Simulation summary

Task: estimate the DFT-r2SCAN result for V<sub>5</sub>WSi<sub>2</sub> (P-4m2, #115).
Answer: average Bader volume of V 10.8 Å^3, average Bader volume of W 17.7 Å^3 and average Bader volume of Si 16.6 Å^3

Q: What does DFT-r2SCAN give for Nb5Si (Cmmm)?
A: The width of the energy range where the principal components of Re ε differ in sign is 0.00 eV and the mean imaginary dielectric constant ε₂ due to interband transitions at wavelengths of 800 to 2500 nm is 62.